Simulation summary

SiH2(NHtBu)2 adsorbed on Mo(110), with half a layer of O in threefold hollows (2×1), associative (non-dissociative) adsorption at 0.55 nm⁻² by r2SCAN+rVV10 (remark: at best metastable, as a reacted form is lower in r2SCAN+rVV10) => deformation energy of the surface 0.14 eV, deformation energy of the adsorbate 0.52 eV, interaction energy of the deformed adsorbate and surface -2.26 eV, nonlocal dispersion term of the adsorption energy -0.88 eV